Calculated properties

HI adsorbed on Si-terminated NbSi2(10-12) / rev-vdW-DF2 / nearest-neighbour I_ads–Nb_surf distance: 3.04 Å / d_I–H of the adsorbed species: 1.67 Å